Computed values

1. ordered Ta0.5Nb0.5 (110) [Pm-3m], 7.0 Å film: WC (remark: doubtful: it includes the strain energy of another functional's geometry) surface energy 2.42 J/m²
2. tetragonal zirconium(IV) oxide (100), 7.2 Å film: GGA-PBE surface energy 1.01 J/m² [measured: ZrO2 (tetragonal, P42/nmc): mean surface energy = 0.9 J/m² (nanostructure, surface enthalpy, nanocrystalline samples, area from XRD crystallite size, oxide melt solution calorimetry)]
3. face-centered cubic elemental ruthenium (001), 5.6 Å film: EAM (force field) surface energy 2.86 J/m²
4. δ-caesium lead triiodide (010), 9.5 Å film: MACE-MPA-0 (machine-learned potential) surface energy 0.12 J/m²
5. indium gallium phosphide In2GaP3 [I-4m2], (100) face, 6.1 Å film: DFT-LDA (remark: doubtful: it includes the strain energy of another functional's geometry) surface energy 0.89 J/m²
6. trigonal dititanium carbide (11-20) [R-3m], 4.6 Å film: PET-MAD-S 1.6 (machine-learned potential) surface energy 3.17 J/m²
7. α-LiGaO2 [R-3m], (11-20) surface, 4.4 Å film: MACE-MPA-0 (machine-learned potential) surface energy 1.54 J/m²
8. Zn5SeTe4 [I-4], (100) surface, 18.9 Å film: PBEsol+U (remark: doubtful: it includes the strain energy of another functional's geometry) surface energy 0.65 J/m²
9. ordered Hf0.5Zr0.5C (10-10) [R-3m], 3.8 Å film: GGA-PBE (remark: doubtful: it includes the strain energy of another functional's geometry) surface energy 2.83 J/m²
10. L12 scandium trialuminide (111), 14.1 Å film: WC (remark: doubtful: it includes the strain energy of another functional's geometry) surface energy 1.35 J/m²
11. Nb3Ga2 intermetallic [P4/mbm], (100) face, 6.9 Å film: PET-OMat-S (machine-learned potential) surface energy 2.40 J/m²
12. MgZnSSe [R3m], (11-20) surface, 8.0 Å film: GGA-PBEsol surface energy 0.46 J/m²